Calculated properties

BaCu2TiSe4 (P2/c) was studied in r2SCAN, where its fully quasi-harmonic mean linear thermal expansivity at T = 300 K computed with r2SCAN equals 17.4 ppm/K and its r²SCAN fraction of the positive part of CTE(300 K) compensated by modes with γ_i < 0 equals 0.0 %.

Within r²SCAN, fully quasi-harmonic, NaCaC2N (Cm) is found to have a fully quasi-harmonic mean linear thermal expansivity at T = 300 K computed with r2SCAN of 16.1 ppm/K.

cubic Cs2ReCl6 (Fm-3m, #225) was studied in r²SCAN+rVV10, fully quasi-harmonic, where its fully quasi-harmonic mean linear thermal expansivity at T = 300 K computed with r2SCAN equals 61.3 ppm/K.

Within r2SCAN, D022 NbAl3 (I4/mmm, #139) is found to have a fully quasi-harmonic mean linear thermal expansivity at T = 300 K computed with r2SCAN of 8.8 ppm/K and a r²SCAN fraction of the positive part of CTE(300 K) compensated by modes with γ_i < 0 of 0.0 %.

Within r²SCAN+D4, orthorhombic Cd(OH)2 (Pmn2_1, #31) is found to have a fully quasi-harmonic mean linear thermal expansivity at T = 300 K computed with r2SCAN of 17.0 ppm/K and a fraction of the positive thermal expansion cancelled by negative-Grüneisen phonons at 300 K (r2SCAN) of 4 %.